Calculated properties

| Formula | Symmetry | Case | Functional | Result | lab value |
|---|---|---|---|---|---|
| Hf4TiC5 | I4/m | - | HSE06, intrinsic part, bands filled at 300 K | σSH (HSE06) -360 ħ/e S/cm; SHC for spin along the spin-current direction (HSE06) 22 ħ/e S/cm | - |
| RbCu2I3 | Cmcm | - | derived from G0W0 from HSE06 | G0W0 correction to the HSE06 band gap 0.36 eV | - |
| CuAlSnSe4 | I-4 | - | r2SCAN | formation energy from the elements -0.61 eV/atom | - |
| cubic CdS | F-43m, #216 | - | HSE06 | calculated band gap 2.11 eV | band gap = 2.42 eV (sphalerite, 298 K) |
| CaIr2Ge2 | I4/mmm, #139 | (001) slab | r2SCAN | vacuum work function 2.27 eV | - |
| NiAs-type TiSb | - | spin-restricted | r2SCAN | shear modulus G 50.7 GPa; Young modulus 130 GPa | - |
| YAgHg2F8 | I422, #97 | - | r2SCAN | formation energy from the elements -2.48 eV/atom | - |
| Ba3Fe2O6 | I4/mmm, #139 | - | HSE06 | HSE06 frequency of the strongest IR mode 233 cm^-1; maximum IR mode intensity calculated with HSE06 5781 km/mol per formula unit; HSE06 total integrated infrared absorption intensity per unit volume 53.14 km/mol per Å³; HSE06-calculated ratio of the strongest infrared line's strength to the summed strength of all lines 64 %; frequency of the highest optical mode at Γ calculated with the HSE06 hybrid functional, neglecting LO–TO splitting 619 cm^-1 | - |
| Na3YBr6 | P21/c, #14 | - | r²SCAN+rVV10 | formation energy from the elements -1.93 eV/atom | - |
| ordered BeSe0.5S0.5 | R3m, #160 | (11-20) slab | r2SCAN | surface energy σ 0.58 J m⁻² | - |
| Mn5Os3 | Amm2, #38 | spin-restricted | r2SCAN | crystallographic density Dx 14.78 g/cm³; cohesive energy 4.77 eV/atom; Fermi-level density of states 0.999 per eV per atom | - |
| Fe11O12 | P-1, #2 | - | r²SCAN+U, by a search for non-collinear orders | M_tot (noncollinear) 0.00 μB per formula unit | - |
| B8O | Cm | - | the RPA on the bulk modulus (on r²SCAN's orbitals) | bulk modulus in the random-phase approximation 213.9 GPa | - |
| Pd5PbAs | P4/mmm | - | PBEsol | bulk modulus B0 159 GPa | - |
| Sr2ZnTeO6 | C2/m, #12 | - | r2SCAN | crystallographic density Dx 6.13 g/cm³; formation energy ΔEcp relative to the most competing phases 6 meV per atom; cohesive energy 4.67 eV/atom | - |
| ordered MgTe0.8Se0.2 | I4/mmm, #139 | - | r2SCAN | mean atomic volume 25.2 Å³ per atom | - |